* N_O near the a-SiO₂/a-InGaZnO₄ interface, layer: amorphous InGaZnO₄, distance from interface 1: 1.3 Å, bonded atoms: 1 Ga + 2 In: HSE06 (remark: one site in one model; the glass itself may hold the carrier; includes a wider rearrangement of the stack; a lower state of another sort isn't counted; not converged with the cell's size; an unsure charge correction; this method missed its lab check) trap energy ET − EV for the +5/0 transition, with respect to the a-InGaZnO₄ valence band 1.95 eV, depth of the (+5/0) defect level below the conduction band edge of amorphous InGaZnO₄ 0.68 eV, trap energy ET − EV for the +5/0 transition, with respect to the a-SiO₂ valence band 2.32 eV, depth of the (+5/0) defect level below the conduction band edge of amorphous SiO₂ 5.15 eV